{"compound": "NpBeBa2Se5", "space_group": "Cmc21", "method": "r2SCAN+rVV10", "mean Ba Bader volume [Å^3]": 26.6, "mean Be Bader volume [Å^3]": 2.8, "mean Np Bader volume [Å^3]": 20.3, "mean Se Bader volume [Å^3]": 35.8}
{"compound": "TmPt2B", "space_group": "P6222", "method": "r2SCAN", "density of states at the Fermi level with spin-orbit coupling [per eV per atom]": 0.18}
{"compound": "AuMn2Zr6", "space_group": "Immm", "method": "r2SCAN", "Zr-projected spin moment magnitude from a calculation with spin-orbit coupling [μB]": 0.31, "total spin moment (SOC included) [μB per formula unit]": 1.98}
{"compound": "Zn3Rh4Ni", "space_group": "Pmmm", "method": "r2SCAN", "Ni 3d orbital occupancy per atom": 8.6, "band center ε_3d − E_F of occupied Ni states [eV]": -2.12, "Rh 4d orbital occupancy per atom": 8.6, "band center ε_4d − E_F of occupied Rh states [eV]": -2.14, "Zn 3d orbital occupancy per atom": 10, "band center ε_3d − E_F of occupied Zn states [eV]": -6.76}